DFT results

Calculations on Li3Gd(BO3)2 (space group P21/c) (at 600 K) with r²SCAN yield an upper cut-off frequency enclosing 50% of the integrated spectral thermal conductivity κ(ω) of 50 cm⁻¹ and an upper cut-off frequency enclosing 90% of the integrated spectral thermal conductivity κ(ω) of 139 cm⁻¹.
Calculations on MgAs4 (space group No. 92) (at T = 300 K) with r²SCAN yield a phononic part of the thermal conductivity of 3.0 W/m·K, an isotope-pure lattice thermal conductivity (LTC) of 3.0 W/m·K, a phonon thermal conductivity κph in grains of size 100 nm of 2.0 W/m·K, a phonon thermal diffusivity Dph of 1.8 mm²/s, a CV per unit volume of 1.65 MJ/(m³ K) and a Cv-weighted anharmonic phonon linewidth as % of frequency of 1.3.
With r²SCAN, we obtain for AgInS2 (silver indium sulfide) (space group No. 33) a longitudinal e_max of 0.43 C/m², a largest longitudinal piezoelectric modulus d of 9.9 pC/N, a largest shear piezoelectric strain coefficient of 16.0 pC/N, an absolute value of the hydrostatic piezoelectric charge coefficient of 0.9 pC/N, a highest longitudinal piezoelectric coefficient g of 107 mV m/N and a (k_t²)_max of 2.3 %.
Calculations on hole-type charge carriers in Al2GeO (space group No. 122) with HSE06 + SOC yield a Seebeck coefficient at room temperature and a carrier concentration of 1e+18 cm⁻³ of 11 μV K⁻¹, a Seebeck coefficient at room temperature and a carrier concentration of 1e+19 cm⁻³ of 13 μV K⁻¹, a Seebeck coefficient at room temperature and a carrier concentration of 1e+20 cm⁻³ of 27 μV K⁻¹ and a Seebeck coefficient at room temperature and a carrier concentration of 1e+21 cm⁻³ of 27 μV K⁻¹.